Calculated properties

Compound  Symmetry  Case  Method  Mean atomic volume [Å³/atom]
Ga2PAs  #8  -3% biaxial strain in the (100) plane  r²SCAN  21